| Formula | Case | Method | Remark | Result |
|---|---|---|---|---|
| bare Mo(110) slab | reaction Mo(CO)6 → Mo(CO)5* + CO* at a full inhibitor layer of acetylacetone (enol) (bound by Hacac → C5H7O2* + ½ H2; 3.3 per nm²), 1.54 nm² surface unit cell | rev-vdW-DF2//r²SCAN+rVV10 | not checked against measurements | reaction energy (from the separated reactants to the adsorbed products) 0.71 eV |
| the reaction CH2CHCH* → C2H2* + CH2* on Si-terminated MnP-type RhSi(011) (axes b < a < c) | - | optB88-vdW//rev-vdW-DF2 | not checked against measurements | reaction energy (each species adsorbed separately) 0.67 eV |
| H transfer from adsorbed EtCpH to the Ru(101̄1) surface to form adsorbed EtCp | EtCpH: 1-ethylcyclopentadiene | optB88-vdW//rev-vdW-DF2 | not checked against measurements | reaction energy (each species adsorbed separately) -0.60 eV |
| clean TiN(100) | reaction RuO4 → RuO3* + O* at a full inhibitor layer of acetylacetone (enol) (bound by Hacac → C5H7O2* + ½ H2; 3.4 per nm²), 1.78 nm² surface unit cell | r²SCAN+rVV10 | not checked against measurements | reaction energy (from the separated reactants to the adsorbed products) -3.35 eV |
| amorphous HfO₂ with 6.7×10¹⁴ OH/cm² | reaction O-[C3H9Si]* + HfCp(NMe2)3 → O-Hf(C5H5)(NMe2)2* + [C3H9Si]NMe2 (HfCp(NMe2)3 = (cyclopentadienyl)tris(dimethylamido)hafnium) at a full inhibitor layer of (dimethylamino)trimethylsilane (bound by SiMe3(NMe2) + H* → SiC3H9* + C2H7N; 2.5 per nm²), 1.19 nm² surface unit cell | HSE06-D3(BJ)//r²SCAN+rVV10 | not checked against measurements; one patch of a glass that a learned potential made; other bonds change too | reaction energy (from the separated reactants to the adsorbed products) 0.41 eV |
| reaction MoF₆* + H* → MoF₅* + HF* on Si-terminated tetragonal MoSi₂(112) | - | rev-vdW-DF2 | this method puts whole depositions too far uphill | reaction energy (each species adsorbed separately) 0.79 eV |
| the reaction RhCl(CO)2* + Si* → Rh(CO)2* + SiCl* on Rh(211) | - | rev-vdW-DF2 | this method puts whole depositions too far uphill | reaction energy (each species adsorbed separately) -0.12 eV |
| reaction Al(N(CH3)2)I2* → Al(N(CH3)2)I* + I* on Al-terminated θ-CuAl2(001) | - | r²SCAN+rVV10//rev-vdW-DF2 | this method puts whole depositions too far uphill | reaction energy (each species adsorbed separately) -0.20 eV |